| Formula | Symmetry | Case | Method | Remark | Result | measured |
|---|---|---|---|---|---|---|
| beta-LiPb | - | - | r²SCAN+D3(BJ) | - | N(E) within ~0.2 eV of E_F 0.319 states/eV per atom; average v_F 15.03 10⁵ m/s; polycrystalline shear modulus in the Voigt-Reuss-Hill approximation 13.30 GPa; E_VRH 35.85 GPa; elastic stiffness coefficient c11 49.87 GPa; elastic stiffness coefficient c12 33.70 GPa | - |
| beta-cobalt aluminide | - | - | GGA-PBE | - | N(E) within ~0.2 eV of E_F 0.441 states/eV per atom; average v_F 3.082 10⁵ m/s; polycrystalline shear modulus in the Voigt-Reuss-Hill approximation 110.8 GPa; E_VRH 275.6 GPa; elastic stiffness coefficient c11 280.4 GPa; elastic stiffness coefficient c12 128.3 GPa | Young's modulus = 300 GPa |
| TaNbN2 | C2/m | +1.5% biaxial strain in the (001) plane | GGA-PBEsol | - | N(E) within ~0.2 eV of E_F 0.191 states/eV per atom; strain energy per atom 9.601 meV/atom; average in-plane stress (tensile positive) 9.996 GPa | - |
| ReRu3 | P63/mmc | +2.25% biaxial strain in the (10-10) plane | GGA-PBEsol | - | N(E) within ~0.2 eV of E_F 0.752 states/eV per atom; strain energy per atom 30.30 meV/atom; average in-plane stress (tensile positive) 15.43 GPa | - |
| Mn2Cu2GeSb | Pmm2 | +2% biaxial strain in the (100) plane, other dimensions held | GGA-PBEsol | - | N(E) within ~0.2 eV of E_F 0.618 states/eV per atom; near-E_F spin polarization -3.52 %; maximum atom-resolved spin moment 3.181 μB; strain energy per atom 8.060 meV/atom; average in-plane stress (tensile positive) 4.333 GPa | - |
| LiCu₂P₂ | I4/mmm | - | LAK | - | N(E) within ~0.2 eV of E_F 0.196 states/eV per atom | - |
| molybdenum monocarbide | P6₃/mmc | - | GGA-PBEsol | - | N(E) within ~0.2 eV of E_F 0.378 states/eV per atom; average v_F 3.637 10⁵ m/s | - |
| CsCl-type YMg | - | - | GGA-PBEsol | - | N(E) within ~0.2 eV of E_F 1.260 states/eV per atom; average v_F 3.018 10⁵ m/s; polycrystalline shear modulus in the Voigt-Reuss-Hill approximation 21.05 GPa; E_VRH 54.35 GPa; elastic stiffness coefficient c11 53.65 GPa; elastic stiffness coefficient c12 38.17 GPa | shear modulus = 26.8 GPa (Voigt average from measured stiffnesses), C11 = 53.3 GPa, C12 = 36.4 GPa |
| TaMo₅ | P2/m | +1.5% strain applied along the [010] axis | DFT-LDA | - | N(E) within ~0.2 eV of E_F 0.511 states/eV per atom; strain energy per atom 2.889 meV/atom; stress along the uniaxial loading direction (positive for tension) 4.188 GPa | - |
| PtAl₃ | P4/mmm | - | GGA-PBE | - | N(E) within ~0.2 eV of E_F 0.331 states/eV per atom | - |
| WTi₃Si₄ | Pm | - | r²SCAN | - | N(E) within ~0.2 eV of E_F 0.536 states/eV per atom | - |
| HfNbS₄ | - | two-dimensional (2D) nanosheet, -1% in-plane biaxial strain | GGA-PBEsol | - | N(E) within ~0.2 eV of E_F 0.350 states/eV per atom; strain energy per atom 2.608 meV/atom; mean in-plane stress (σ_xx + σ_yy)/2 (negative in compression) -1.136 N/m | - |
| Mn₂PBr | R3m | - | rev-vdW-DF2 | doubtful | N(E) within ~0.2 eV of E_F 0.543 states/eV per atom; near-E_F spin polarization -23.77 % | - |
| permingeatite (Cu₃SbSe₄) | - | ε_biax = +3% in the (001) plane | r²SCAN | - | N(E) within ~0.2 eV of E_F 0.286 states/eV per atom; strain energy per atom 8.293 meV/atom; average in-plane stress (tensile positive) 1.934 GPa | - |
| V₂Si | P6₃/mmc | - | GGA-PBEsol | - | N(E) within ~0.2 eV of E_F 1.122 states/eV per atom | - |
| CoNi2Si6 | Immm | -1.5% biaxial strain in the (001) plane, other dimensions held | r²SCAN | - | N(E) within ~0.2 eV of E_F 0.115 states/eV per atom | - |
| AgGaOS | Pmm2 | ε_biax = -1.2% in the (010) plane | GGA-PBEsol | - | N(E) within ~0.2 eV of E_F 0.123 states/eV per atom; strain energy per atom 2.654 meV/atom; average in-plane stress (tensile positive) -1.960 GPa | - |
| orthorhombic platinum silicide | - | ε_biax = +2.4% in the (001) plane | rSCAN | - | N(E) within ~0.2 eV of E_F 0.228 states/eV per atom | - |
| W₃Co₃SnGeSi₂ | Pm | - | r²SCAN | - | N(E) within ~0.2 eV of E_F 0.557 states/eV per atom | - |
| Na3ScAs2 | Cmmm | at 4 GPa | GGA-PBE | - | N(E) within ~0.2 eV of E_F 0.321 states/eV per atom | - |
| ordered Ta₀.₄Nb₀.₆P | C2/m | in the unit cell of Ta₂Nb₃As₅ | GGA-PBEsol | - | N(E) within ~0.2 eV of E_F 0.820 states/eV per atom | - |
| W₂CoNiSi₂ | R3̄m | - | DFT-LDA | - | N(E) within ~0.2 eV of E_F 0.649 states/eV per atom; near-E_F spin polarization 3.52 %; maximum atom-resolved spin moment 0.768 μB | - |
| Ti₃W₃Ir₂ | Pmm2 | (001)-plane biaxial strain: +2.4%, cell clamped out of plane | r²SCAN | - | N(E) within ~0.2 eV of E_F 0.621 states/eV per atom; strain energy per atom 32.07 meV/atom; average in-plane stress (tensile positive) 13.45 GPa | - |
| titanium arsenide | P6₃/mmc | applied [11̄00]–[112̄0] shear of +3% | GGA-PBEsol | - | N(E) within ~0.2 eV of E_F 0.423 states/eV per atom; strain energy per atom 2.800 meV/atom; tangential stress 1.777 GPa | - |